We ran DFT (PBE) on C5 Mo1 Ta3 V1 (space group R3m) (+0.5% (11-20) biaxial strain) and found that its DOS near EF (about ±0.2 eV) is 0.453 states/eV per atom, its strain energy is 1.058 meV/atom and its mean in-plane stress σ∥ (positive = tensile) is 3.185 GPa.
When C2 Si1 Ta1 (space group P3m1) (+2% (0001) biaxial strain) is calculated with PET-OMat-S (machine-learned potential), the strain energy is 11.48 meV/atom and the mean in-plane stress σ∥ (positive = tensile) is 6.953 GPa.
We ran MACE-MPA-0 (machine-learned potential) on Si1 V1 (space group Cmmm) (remark: without LO-TO splitting) and found that its highest phonon wavenumber at q = 0 (without LO–TO splitting) is 347 cm^-1.
When Ba3Hg3As2P (space group P-6) is calculated with PET-OMat-S (machine-learned potential), the ΔHf is -0.7 eV/atom.
We ran HSE06@PBE on Zr3Si3N8 (space group R3) (on the lattice of Ge3Si3N8) and found that its calculated VBM–CBM gap is 2.9 eV.
When HfSi3O8 (space group P-4m2) (at 12 GPa) is calculated with PBE0@PBE, the calculated VBM–CBM gap is 6.8 eV.
When Hg4 Se5 Zn1 (space group R3m) (uniaxial [0001] strain of +1%) is calculated with DFT (PBEsol), the a-axis length is 4.255 angstrom, the cell length c is 53.07 angstrom, the mass density is 7.558 g cm⁻³, the average nearest-neighbor distance ⟨dNN⟩ is 2.597 angstrom, the minimum first-shell distance around Zn is 2.448 angstrom and the maximum first-shell bond length around zinc is 2.548 angstrom.
We ran r2SCAN meta-GGA on C2 Si1 Sn3 (space group P3m1) (under 0.5 GPa) and found that its volume is 19 Å^3/atom.
We ran DFT (PBEsol) on GaAl2Sb3 (space group P3m1) (+1.6% biaxial strain in the (10-10) plane) and found that its cell length c is 10.81 angstrom, its mass density is 4.555 g cm⁻³, its average nearest-neighbor distance ⟨dNN⟩ is 2.669 angstrom, its minimum first-shell distance around Sb is 2.664 angstrom, its maximum first-shell bond length around antimony is 2.701 angstrom and its strain along the (10-10) plane normal is -1.040 %.
We ran RPBE on Co4 Fe5 Pd1 (space group P4/m) (uniaxial [110] strain of -2.4%) and found that its DOS near EF (about ±0.2 eV) is 0.731 states/eV per atom, its spin polarization near EF is -56.66 % and its largest local spin magnetic moment μ_spin is 2.715 μB.
We ran HSE06 hybrid DFT on B1 N1 (space group F-43m) (uniaxial [111] strain of +3%, laterally clamped) and found that its calculated VBM–CBM gap is 5.8 eV. Experimentally, unstrained B1 N1 (zincblende, F-43m) has a band gap of 6.4 eV (300 K).
When Ga1 O3 Sc1 (space group R-3) is calculated with DFT (PBEsol), the mass density is 5.098 g cm⁻³, the average nearest-neighbor distance ⟨dNN⟩ is 1.968 angstrom, the a-axis length is 5.157 angstrom, the cell length c is 13.80 angstrom and the ⟨d⟩ from the Sc site to its 6 NNs is 2.113 angstrom.
We ran DFT (PBEsol) on AgCuIn4 (space group I422) (+2% uniaxial strain along [001]) (remark: doubtful) and found that its strain energy is 1.057 meV/atom.
When Au1 In2 Sn2 (space group I4/mmm) is calculated with optB88-vdW, the calculated VBM–CBM gap is 0.0 eV.
We ran DFT (PBE) on Co2 Ge8 Ni15 Sm5 (space group Amm2) and found that its a-axis length is 4.048 angstrom, its cell parameter along the b axis is 25.12 angstrom and its cell length c is 8.945 angstrom.
We ran MACE-MPA-0 (machine-learned potential) on Sr2ZrTiO6 (space group P4mm) and found that its ΔE (vs. Pmm2 phase) is 5.75 meV/atom.
When Hg1 I1 (space group P6_3mc) is calculated with r²SCAN+D3(BJ), the ΔE (vs. I4/mmm phase) is 321.3 meV/atom.
When Nb1 O4 Ti1 (space group P2_1) is calculated with DFT (PBE), the ΔHf is -2.7 eV/atom.
When Ca1 P2 Zn2 (space group P-3m1) is calculated with DFT (PBEsol), the calculated VBM–CBM gap is 0.7 eV.
When Al1 As1 Ga1 Sb1 (space group R3m) is calculated with DFT (PBE) (remark: doubtful: the gap is so narrow that the bands may be inverted), the electron band mass is 0.05 mₑ.
When a sheet of As1 Bi1 Se2 Te1 is calculated with DFT (PBEsol), the average nearest-neighbor distance ⟨dNN⟩ is 2.786 angstrom, the distance between the outermost atomic planes is 7.010 angstrom, the a-axis length is 4.005 angstrom and the ⟨d⟩ from the As site to its 6 NNs is 2.803 angstrom.
We ran MACE-MPA-0 (machine-learned potential) on O3-type NaCrS2 (space group R-3m) (-2% biaxial strain in the (0001) plane) and found that its strain energy is 7.640 meV/atom and its mean in-plane stress σ∥ (positive = tensile) is -3.390 GPa.
When a sheet of Al2 Ga1 In3 Se6 (uniaxial strain of +2.25% parallel to the shortest primitive vector, no Poisson relaxation) is calculated with DFT-LDA (remark: doubtful), the electron affinity (EA) is 4.9 eV.
We ran DFT (PBEsol) on LiCl (space group P63mc) (+4.5% shear strain between [0001] and [11-20]) and found that its static dielectric constant is 5. Measurements on unstrained LiCl (NaCl structure, Fm-3m) find a static permittivity of 11.56 (200 K).
When Pb6Se5Te (space group P-6m2) is calculated with PET-OMat-S (machine-learned potential), the ΔHf is -0.5 eV/atom.
When CdAu2Sn (space group F-43m) is calculated with SCAN, the DOS near EF (about ±0.2 eV) is 0.346 states/eV per atom and the average band velocity magnitude at EF is 12.15 10⁵ m/s.
We ran PET-OMAD-S (machine-learned potential) on LaPd2As2 (space group I4/mmm) (-2% biaxial strain in the (001) plane) and found that its lowest zone-center optical phonon frequency (negative if imaginary) is 63.95 cm^-1.
We ran r²SCAN+SOC on Cd2PbSnS4 (space group Cmmm) and found that its DOS near EF (about ±0.2 eV) is 0.146 states/eV per atom.
When a sheet of GeSc2Te4 is calculated with HSEsol, the calculated minimum direct band gap is 1.759 eV.
We ran HSE06 hybrid DFT on Cd2 O6 Sn1 Ti1 (space group R3) and found that its calculated minimum direct band gap is 3.943 eV.
We ran rev-vdW-DF2 on Ge4 S2 Se1 Te1 (space group Cm) and found that its electron band mass is 0.24 mₑ.
We ran DFT (PBEsol) on O6 Pb1 Sr2 Zr1 (space group Amm2) and found that its a-axis length is 8.337 angstrom, its cell parameter along the b axis is 5.917 angstrom, its cell length c is 5.976 angstrom, its mass density is 6.417 g cm⁻³, its average nearest-neighbor distance ⟨dNN⟩ is 2.161 angstrom and its minimum distance from Pb to any other atom is 2.082 angstrom.